rhombohedral GaNb2C in R-3m, (11-20) face, d_slab = 9.4 Å by r2SCAN meta-GGA -> work function Φ 3.6 eV
AgCuZn2 in I-4m2, (100) surface, 5.6 Å film by r²SCAN+SOC -> work function Φ 4.4 eV
Ta2Ni3 in P4/nmm, (100) surface, 9.4 Å film by BLYP -> work function Φ 3.4 eV
YLaMg, slab cut parallel to the (100) plane, t ≈ 8 Å, outermost Mg atoms replaced with Zn by HSE06 hybrid DFT (remark: doubtful: this k-mesh is coarse for a metal) -> work function Φ 3.1 eV
monoclinic Cu8Au2Ge in C2/m, (100) face, d_slab = 12.6 Å by r²SCAN+SOC -> work function Φ 4.9 eV
InAu2Y, slab cut parallel to the (11-20) plane, slab thickness of about 9 Å, indexed in the ordered cell, Au atoms nearest the surface replaced with Pd by HSE06 hybrid DFT -> work function Φ 3.9 eV
Sc2SiTe in R-3m, (10-10) surface, 4.5 Å film by r²SCAN+SOC -> work function Φ 3.9 eV
monoclinic AlY4Cl5 in C2/m, (010) face, d_slab = 7.5 Å by DFT (PBEsol) -> work function Φ 3.1 eV